{"compound": "tetragonal Cl4 Mg5 Na4 Se5", "space_group": "I4/mmm, No. 139", "method": "r2SCAN", "electronic permittivity": 4.05, "lowest optical vibration at Γ [cm⁻¹]": 37, "highest vibration at Γ, with the longitudinal shift [cm⁻¹]": 311}
{"compound": "trigonal Pb2Fe(CN)6 (lead ferrocyanide)", "space_group": "P-3, No. 147", "method": "r2SCAN", "electronic permittivity": 4.00}
{"compound": "triclinic B2 Na3 O6 Sc1", "space_group": "P-1, No. 2", "method": "r2SCAN", "electronic permittivity": 2.84, "lowest optical vibration [cm⁻¹]": 110, "highest vibration at Γ, with the longitudinal shift [cm⁻¹]": 1405, "polar coupling factor 1/ε∞ − 1/ε0": 0.248}
{"compound": "monoclinic Sc2(CN2)3 (scandium carbodiimide)", "space_group": "C2/m, No. 12", "method": "r2SCAN", "electronic permittivity": 4.41}
{"compound": "tetragonal Be1 C1 N2", "space_group": "I-4m2, No. 119", "method": "HSE06", "electronic permittivity": 3.44, "lowest optical vibration at Γ [cm⁻¹]": 375, "highest vibration at Γ, with the longitudinal shift [cm⁻¹]": 2343}
{"compound": "rhombohedral Ca1 F1 N1 Sr1", "space_group": "R3m, No. 160", "method": "r2SCAN", "electronic permittivity": 4.18}
{"compound": "monoclinic Cr3 O12 Rb1 Tl2", "space_group": "C2/m, No. 12", "method": "r2SCAN", "electronic permittivity": 3.81}
{"compound": "double perovskite Pb2MgTeO6", "space_group": "R-3, No. 148", "method": "r2SCAN", "electronic permittivity": 5.07, "lowest optical vibration [cm⁻¹]": -28, "highest vibration at Γ, with the longitudinal shift [cm⁻¹]": 746}
{"compound": "Ba2Si", "space_group": "Fm-3m", "method": "HSE06", "electronic permittivity": 11.14, "lowest optical vibration at Γ [cm⁻¹]": 79, "highest vibration at Γ, with the longitudinal shift [cm⁻¹]": 200}
{"compound": "KNa2B3O6", "space_group": "P1", "method": "r2SCAN", "electronic permittivity": 2.36, "lowest optical vibration [cm⁻¹]": 63, "highest vibration at Γ, with the longitudinal shift [cm⁻¹]": 1569, "polar coupling factor 1/ε∞ − 1/ε0": 0.277}
{"compound": "tetragonal HoVO4 (holmium orthovanadate)", "space_group": "I41/a, No. 88", "method": "r2SCAN", "electronic permittivity": 4.66, "lowest optical vibration [cm⁻¹]": 117, "highest vibration at Γ, with the longitudinal shift [cm⁻¹]": 920, "width of negative permittivity between 770 and 1250 cm⁻¹ [cm⁻¹]": 109}
{"compound": "tetragonal Li1 Se1 Tl1", "space_group": "P4/nmm, No. 129", "method": "LDA", "electronic permittivity": 9.89, "lowest optical vibration at Γ [cm⁻¹]": 36, "highest vibration at Γ, with the longitudinal shift [cm⁻¹]": 400, "mean frequency of the polar vibrations [cm⁻¹]": 58}
{"compound": "trigonal B3 F12 K2 Li1", "space_group": "P-3c1, No. 165", "method": "r2SCAN", "electronic permittivity": 1.75}
{"compound": "rhombohedral CaCO3 (calcium carbonate)", "space_group": "R32, No. 155", "method": "r2SCAN", "electronic permittivity": 2.60, "lowest optical vibration at Γ [cm⁻¹]": 93, "highest vibration at Γ, with the longitudinal shift [cm⁻¹]": 1559, "mean frequency of the polar vibrations [cm⁻¹]": 153, "measured": "CaCO3 (calcite, R-3c): electronic permittivity 2.182 (along c, extrapolated from visible refractive index, refractive index dispersion)"}
{"compound": "trigonal Na2SO3 (sodium sulfite)", "space_group": "P-3, No. 147", "method": "r2SCAN", "electronic permittivity": 2.44, "lowest optical vibration [cm⁻¹]": 90, "highest vibration at Γ, with the longitudinal shift [cm⁻¹]": 1041, "frequency of Na in step with its own copies [cm⁻¹]": 193}
{"compound": "monoclinic Al1 C2 Li1 N4", "space_group": "C2/m, No. 12", "method": "r2SCAN", "electronic permittivity": 3.47}
{"compound": "monoclinic Hg1 Pt1 S2", "space_group": "C2/m, No. 12", "method": "r2SCAN", "electronic permittivity": 9.96}
{"compound": "rhombohedral perovskite mercury titanate", "space_group": "R-3c, No. 167", "method": "r2SCAN", "electronic permittivity": 7.61, "lowest optical vibration at Γ [cm⁻¹]": -161, "highest vibration at Γ, with the longitudinal shift [cm⁻¹]": 759}
{"compound": "trigonal Al2 Mg2 Se5", "space_group": "P-3m1, No. 164", "method": "r2SCAN", "electronic permittivity": 5.37}
{"compound": "rock-salt MgS", "space_group": "Fm-3m", "method": "r2SCAN", "electronic permittivity": 4.90, "lowest optical vibration at Γ [cm⁻¹]": 237, "highest vibration at Γ, with the longitudinal shift [cm⁻¹]": 407, "measured": "electronic permittivity 5.11 (rock-salt)"}
{"compound": "rhombohedral Ba2 La1 O6 Sb1", "space_group": "R-3, No. 148", "method": "HSE06", "electronic permittivity": 3.84, "lowest optical vibration at Γ [cm⁻¹]": 36, "highest vibration at Γ, with the longitudinal shift [cm⁻¹]": 734}
{"compound": "LiLaO(OH)2", "space_group": "P21", "method": "HSE06", "electronic permittivity": 2.93, "lowest optical vibration at Γ [cm⁻¹]": 97, "highest vibration at Γ, with the longitudinal shift [cm⁻¹]": 3802}
{"compound": "tetragonal ZrNI (zirconium nitride iodide)", "space_group": "I-4m2, No. 119", "method": "r2SCAN", "electronic permittivity": 5.92}
{"compound": "monoclinic CaP2O6 (calcium metaphosphate)", "space_group": "C2/c, No. 15", "method": "r2SCAN", "electronic permittivity": 2.36, "lowest optical vibration at Γ [cm⁻¹]": 69, "highest vibration at Γ, with the longitudinal shift [cm⁻¹]": 1353}